{"formula": "bare Ru(0001)", "case": "full inhibitor layer of acetylacetone (enol) (bound by Hacac → C5H7O2* + ½ H2), 1.57 nm² cell, 2.5 molecules per nm²", "xc": "r2SCAN+rVV10", "average length of the C–Ru bonds anchoring the molecules to the surface [Å]": 2.25, "average length of the O–Ru bonds anchoring the molecules to the surface [Å]": 2.17, "mean Bader charge of the largest adsorbed fragment of a molecule [e]": -0.73, "change in cell dipole moment relative to the uninhibited surface, positive with the positive end outward [e Å]": 1.48}